Simulation summary

HSE06 on r²SCAN geometries gives Sc on Ga's site at the threading edge (a-type) dislocation in GaN (P63mc) (Burgers vector 1/3⟨11-20⟩, line along [0001], glide plane (1-100), core structure: 5/7 ring, one defect per 10.4 Å of line) (remark: not checked against measurements) an equilibrium charge state q at the dislocation core for E_F = E_VBM + 51% of E_g of 0.00 e, an equilibrium charge state q in the bulk for E_F = E_VBM + 51% of E_g of 0.00 e, an ε(0/-1) − E_VBM,bulk at the core of 2.57 eV and an ε(-1/-2) − E_VBM,bulk at the core of 2.76 eV.
ωB97X-D3(BJ) gives the reactant complex of the gas-phase ligand exchange MoH2(EtCp)2 + AlH3 → MoH3(EtCp) + AlH2(EtCp) (S = 0) a H–Al Mayer bond order (longer extra bond linking the reactants) of 0.14 and a Hirshfeld fragment charge (first reactant) of 0.41 e.
DD-PBE0 on HSE06 geometries gives C on O's site in β-Ga2O3 (C2/m) (charge -1, spin 1/2, on the O site with 3 Ga at a mean 1.87 Å, about Cs symmetry, nucleus: Ga with 4 O at 1.84 to 1.85 Å, 3.36 Å from the atom with the most spin, mean of 2 alike) (remark: the isotropic part lacks core polarization) an A_iso(⁶⁹Ga) of -6.67 MHz and an axial hyperfine coupling constant b of ⁶⁹Ga (with A∥ = a + 2b) of 0.24 MHz.
r²SCAN on HSE06 geometries predicts that Sn on Si's site next to interstitial Ni in diamond cubic Si (Fd-3m) (charge +1, spin 1/2, about Cs symmetry, nucleus: Si with 1 Ni at 2.26 Å and 4 Si at 2.34 to 2.47 Å, 2.26 Å from the atom with the most spin) (remark: sensitive to the k-mesh) has a local spin population from Voronoi analysis of 0.055 electrons.
HSE06 ΔSCF on HSE06+D3(BJ) geometries predicts that an S atom (bonded to 3 W at 2.38 to 2.39 Å; 3.0 Å from the defect's centre; 1.6 Å into the monolayer WS2 from the interface) at an O dangling bond (backed by two Hf) with Cl in place of the O (charge 0; 1.0 Å into the amorphous HfO2 from the interface) in a stack of a-HfO2 on monolayer WS2 (remark: atoms' shifts narrowly missed their lab check; one small model of the interface) has a S 2p binding energy shift with respect to the same atom without the defect of -0.12 eV.
DFT (r2SCAN) predicts that an isolated [100] wire in vacuum, 0.98 nm in diameter, of cubic metallic rhodium (Fm-3m) (21 atoms per unit cell, T = 300 K, transport along the wire axis) (remark: not checked against measurements; magnetic here, unlike the bulk, perhaps spuriously; functionals differ widely on its moments; another spin state competes) has a ballistic conductance per unit cross-sectional area of 1.24 ×10¹⁵ S/m², a ballistic conductance per unit area relative to bulk of 0.520, a (σ/τ)/(σ/τ)_bulk at equal constant τ of 0.279 and a G↑/(G↑ + G↓) in the ballistic limit (↑ = majority spin) of 53 %.
ωB97M-V/SMD//B3LYP-D4 gives the aqueous cleavage of the Si-Si bond of Si(OH)3-SiH2CH3 (a cluster model of carbon-doped silicon) by HF2⁻ (3 further explicit waters, etchant at 1 mol/L, associative path) (remark: this method missed its lab check) a Gibbs free energy barrier at 25 °C (largest rise from the reactants or any preceding minimum) of 84.8 kJ/mol, a log₁₀(k_TST/s⁻¹) per bond (25 °C, [etchant] = 1 M) of -2.1 and a log10 of the bimolecular Eyring rate constant per bond (L mol⁻¹ s⁻¹, 25 °C, dilute limit) of -2.1.
PBEsol ΔSCF on HSE06+D3(BJ) geometries predicts that a Hf atom (bonded to 5 O at 2.00 to 2.08 Å and 1 H at 2.20 Å; bonded to the added H; 3.4 Å into the amorphous HfO2 from the interface) at an O vacancy with added H (charge +1; 1.9 Å into the amorphous HfO2 from the interface) in a stack of a-HfO2 on monolayer WSe2 (remark: atoms' shifts narrowly missed their lab check; one small model of the interface; the frozen core made Hf's shifts 21% too large in test molecules) has a Hf 4f binding energy shift with respect to the same atom without the defect of 0.35 eV, a ΔE_B^initial(Hf 4f) vs. the same atom without the defect of 0.41 eV and a contribution of final-state screening to the hafnium 4f XPS shift compared with the same atom without the defect of -0.06 eV.
DD-PBE0 on HSE06 geometries gives the complex formed by substitutional calcium on the zirconium site and interstitial hydrogen (Ca_Zr–H_i) in m-zirconium oxide (charge 0, spin 1/2, about C1 symmetry, nucleus: Zr with 7 O at 2.07 to 2.23 Å, 3.56 Å from the atom with the most spin, mean of 2 alike) (remark: this charge is never the stable one) a quadrupolar coupling constant of ⁹¹Zr of -21.8 MHz and a local spin population from Voronoi analysis of -0.003 electrons.
rev-vdW-DF2 gives the band of the antisymmetric N-H stretch of NH2 bonded to Hf (the lower in wavenumber of 2 such; one mode per cell) at the reacting site after the step N-H* + N-Hf(NH2)3* → (N)2Hf(NH2)2* + NH3 (earlier: HfCl4 binds at N-H and loses Cl as HCl, then NH3 replaces the grafted group's Cl with NH2, releasing HCl (three times)) on β-Si3N4(0001) with 6.0 NH2 and 6.0 NH per nm² (1.5 nm² cell) (remark: not checked against measurements; the product may have lower forms) an I_IR per cell (E ⊥ surface) of 0.0 km/mol.
PBEsol at r²SCAN's lattice predicts that C on P's site next to Si on In's site in zinc-blende InP (F-43m) (charge 0, C3v symmetry) (remark: further local modes may be missing) has a defect bond length d_Si-C from a single-k-point calculation in the 64-site supercell of 1.903 Å.
optB88-vdW//rev-vdW-DF2 gives the decomposition step of surface-bound cyclic C(CH3)(NCH3)N(CH3)SiH to cyclic C(CH3)(NCH3)N(CH3)Si plus adsorbed H on Ni(111) (remark: not checked against measurements; a bond is so stretched that an adsorbate may be little more than its pieces) a reaction energy E_rxn, non-interacting separate adsorbates of -0.60 eV.
HSE06 on r²SCAN geometries gives a Ga atom (bonded to 4 O; 3.95 Å from the defect) at an O vacancy (charge 0; the missing O was bonded to 3 Ga; nearest metals Ga at 1.4 Å, Ga at 1.6 Å, Ga at 2.0 Å, Ga at 2.8 Å and Zn at 3.1 Å) in gallium zinc oxide (amorphous, 5 Ga per 1 Zn) (remark: such values missed their lab check; a learned potential made the glass) a ⁷¹Ga C_Q of 13.2 MHz.
LAK on r²SCAN geometries predicts that an In atom (bonded to 5 O at 2.04 to 2.25 Å) in amorphous In-Ga-Zn-O (In:Ga:Zn = 5:1:6) (quenched structure 5, no defects) (remark: such values missed their lab check, which had only other elements; a learned potential made the glass) has a ¹¹⁵In C_Q of -127 MHz.
r²SCAN+rVV10 gives the band of the Si-O stretch of OH bonded to Si (mixed with the bend of OH bonded to Si; motion of the slab's own bonds; the higher in wavenumber of 2 such; one mode per cell) at the reacting site after the step O-H* + Si(nPr)Cl3 → O-Si(nPr)Cl2* + HCl on a-SiO2 terminated by OH at an areal density of 4.1 nm⁻² (in-plane cell area of 1.5 nm²) (remark: not checked against measurements; one small patch, and a learned potential made the glass; the product may have lower forms) an I_IR per cell (E ⊥ surface) of 0.0 km/mol.
r²SCAN on r²SCAN+rVV10 geometries gives a freestanding (111)-oriented cubic fluorite CeO2 (Fm-3m) film 6 cation layers thick (1×2 cell, bare, 1 Hf_Ce per 102 Å² cell, dopants in the second cation layer) (remark: not checked against measurements) a solution energy (taking up monoclinic HfO2 and giving off fluorite CeO2) of 0.747 eV per Hf and an E_vac offset change vs. undoped film (dopant-side face − far face) of 0.00 eV.
rev-vdW-DF2 gives the reaction Hf(MeCp)N* → HfN* + (MeCp)* on Hf/N-terminated HfN(100) (remark: this method puts whole depositions too far uphill) a reaction energy E_rxn, non-interacting separate adsorbates of 0.58 eV.
r²SCAN with HSE06 band edges predicts that Cr on Dy's site in Dy2O3 (Ia-3) (on the 8a site with 6 O neighbours at a mean 2.28 Å, with the pure elements as reservoirs) (remark: the guest's 4f shell is frozen; not checked against measurements) has a formation energy (E_F = E_g/2) of 4.47 eV and a defect charge state q (E_F at midgap) of 0.00 e.
DFT (r2SCAN) predicts that a freestanding 0.78 nm thick membrane with (10-11) surface orientation, made of hexagonal tantalum disilicide (P6_222) (atomic layers: 20, termination: Si on both faces, as-cut spacing to next Si layer: 0.67 Å) has a N(E_F) of 0.455 states/(eV atom).
one-shot HSE06 on r²SCAN+rVV10 orbitals and geometries gives a free-standing α-Al2O3(0001) slab (corundum, R-3c) with 7 cation layers (indexed on a 4.8 × 4.8 × 13.0 Å cell, 2×2 cell, bare, doped with 2 N for O and 1 O vacancy per 78 Å² cell, dopants in the second cation layer) (remark: the same calculation in r2SCAN+rVV10 missed its lab check; includes a move of the O vacancy to the surface) an E_seg relative to the film center (negative favors segregation) of -0.957 eV per N.
rev-vdW-DF2 gives the Co(CH2CHCH2)(CO)3 adsorbate on the CoSi(100) slab with mixed Co–Si termination and a pre-existing Cl adlayer of 6.4 atoms/nm² (in-plane cell area 1.56 nm²) (remark: the surface itself rearranges; the layer rearranges into a higher form than its reference, and a lower one may exist) a smallest bond length between Co of the adsorbate and Si of the surface of 2.15 Å, a shortest Co_ads–Co_surf distance of 2.57 Å, a smallest bond length between C of the adsorbate and Co of the surface of 1.82 Å, a smallest bond length between O of the adsorbate and Si of the surface of 1.80 Å, a longest Co–C bond in the adsorbed species of 2.21 Å and a maximum C-C bond length within the adsorbate of 1.45 Å.
DFT (r2SCAN) gives interfacial F in the Cu(111)/TaN(111) coincidence cell (rocksalt TaN terminated by Ta) (Cu replaced by a solute atom 0.2 Å from the interface, coverage one solute per 0.72 nm², 13 and 9 surface cells matched, relative rotation 13.9°, TaN strained -2.3% and -2.3%) (remark: not checked against measurements; an idealized interface, with no sites tried inside the TaN; the partner has distorted; the solute relaxes over 1 Å off that site) a segregation energy from substitutional solution in bulk copper (negative when the solute is bound) of -1.06 eV.
PBEsol ΔSCF on HSE06 geometries gives a Si atom (bonded to 3 O at 1.62 to 1.65 Å and 1 C at 1.83 Å; bonded to the added C; 3.2 Å into the amorphous SiO2 from the interface) at a Si dangling bond (backed by three O) with added CH3 (charge 0; 2.8 Å into the amorphous SiO2 from the interface) in a stack of SiO2/Si(001) interface (remark: atoms' shifts narrowly missed their lab check; one small model of the interface; the frozen core made Si's shifts 12% too large in test molecules; includes this model's interface dipole) a Si 2p core-level binding-energy shift ΔE_B from the average peak position inside the pristine silicon of 2.80 eV, an initial-state contribution to the Si 2p core-level shift relative to the mean line position inside the defect-free Si of 0.72 eV and a final-state relaxation part of the Si 2p chemical shift vs. the average line inside defect-free silicon of 2.08 eV.
DFT (r2SCAN) gives a Zn atom (bonded to 4 O; 3.96 Å from the defect) at an O vacancy holding one H (charge +1; as H on metal; the missing O was bonded to 1 Ga and 3 Zn; nearest metals Zn at 2.0 Å, Zn at 2.0 Å, Ga at 2.1 Å, Zn at 2.1 Å and Ga at 3.2 Å) in gallium zinc oxide (amorphous, 1 Ga per 1 Zn) (remark: not checked against measurements; a learned potential made the glass; without the cell's charged background, about 0.2 eV higher per unit of positive charge; with the core hole its sign may differ) an initial-state ΔBE(Zn 1s) vs. the Zn mean in the defect-free film of -0.33 eV and a Zn 1s BE shift (initial state only, same atom, defective minus pristine) of 0.01 eV.
PBEsol at r²SCAN's lattice predicts that the complex formed by interstitial hydrogen and interstitial hydrogen (H_i–H_i) in alpha-quartz germanium oxide (P3_121) (charge 0, C2 symmetry, local vibrational mode: the 2nd highest of 5, a rattling of H2 mixed with its rotation, which is far from harmonic, in a phonon gap) (remark: its lab check passed, but had no case like this) has a harmonic vibrational wavenumber of 738 1/cm.
r²SCAN with a full core hole predicts that an O atom (neighbours Zn at 1.88 Å (which has 4 O), Ga at 1.88 Å (4 O), Ga at 1.90 Å (5 O); 2.03 Å from the defect) at an O vacancy (charge +2; the missing O was bonded to 1 In, 2 Ga and 1 Zn; nearest metals Ga at 1.9 Å, Zn at 2.2 Å, In at 2.3 Å, Ga at 2.4 Å and Ga at 3.5 Å) in amorphous In-Ga-Zn-O (In:Ga:Zn = 1:4:1) (broadened by 1 eV, energy scale aligned to the experimental peak of ZnO) (remark: not checked against measurements; a learned potential made the glass; includes a lasting rearrangement of the glass) has a cross section at the 1st of 3 maxima in the O K-edge NEXAFS spectrum of 1.28 Mb, an oxygen K-edge photoabsorption cross section at peak 2 of 3 of 0.74 Mb and an oxygen K-edge X-ray absorption cross section at peak 3 of 3 of 0.54 Mb.
DFT (r2SCAN) gives O at an interstitial site near the interface between (001)-oriented bixbyite In2O3 and an amorphous Al2O3 overlayer (2.7 Å into the amorphous Al2O3 from interface 2, bonded to 1 Al + 1 In + 1 O at charge +2, bonded to 3 Al at charge -2, Fermi level at the VBM of bixbyite In2O3, against O2 molecules) (remark: one site in one model; the defect moves or rebonds away from this site; not converged with the cell's size; its depth differs with its charge; not checked against measurements) an E_form(q = -2) of 4.59 eV.
rev-vdW-DF2 predicts that the reaction Ru(CH2CHCHCH2)(PhEt)* → Ru(CH2CHCHCH2)* + PhEt* on Ru(10-15) precovered with 11.8 H per nm² (1.69 nm² cell, PhEt: ethylbenzene) (remark: this method missed its lab check on clean surfaces' barriers) has a TS energy vs. gas-phase reactant of -2.87 eV.
rev-vdW-DF2 predicts that the reaction CHC* → CH* + C* on Ru/Si-terminated CsCl-type RuSi(110) precovered with 14.4 Si per nm² (in-plane cell area 0.97 nm²) (remark: this method missed its lab check on clean surfaces' barriers; the surface itself rearranges; an adsorbed state may be short-lived) has a reverse reaction barrier with respect to separately adsorbed products of 2.84 eV.
optB86b-vdW on r²SCAN geometries predicts that migration of the lithium interstitial in tetragonal tantalum metal (P4_2/mnm) (remark: not checked against measurements; activation energies built on it missed their lab check) has an activation energy for migration in the [001] direction of 0.74 eV and a migration energy for three-dimensional diffusion of 0.78 eV.
HSE06 on r²SCAN geometries gives an O atom (bonded to 2 Ga and 1 Zn; 3.20 Å from the defect) (the higher in coupling of 2 such) at an O vacancy (charge +2; the missing O was bonded to 3 Ga; nearest metals Ga at 1.9 Å, Ga at 1.9 Å, Ga at 2.1 Å, Ga at 3.2 Å and Zn at 3.5 Å) in gallium zinc oxide (amorphous, 2 Ga per 1 Zn) (remark: such values missed their lab check; a learned potential made the glass; includes a lasting rearrangement of the glass) a C_Q (e²qQ/h) of ¹⁷O of 5.52 MHz.
DFT (r2SCAN) predicts that an In atom (with a share of the trapped electrons; neighbours O at 2.10, 2.10, 2.29, 2.42 and 2.51 Å; nearest metal In at 2.88 Å; 3.04 Å from the defect) at interstitial H (charge -1; as a hydroxyl; nearest metals Ga at 2.5 Å, In at 2.6 Å, In at 2.7 Å, In at 3.0 Å and In at 3.2 Å) in amorphous In-Ga-Zn-O (In:Ga:Zn = 2:3:1) (remark: such values missed their lab check, which had only other elements; a learned potential made the glass; it may ionize in a larger cell; metals trap two of the electrons, and in HSE06 such forms are almost never as stable as charge +1; the sign means little, as η is near 1) has a ¹¹⁵In C_Q of 252 MHz and an electric field gradient asymmetry parameter of 0.84.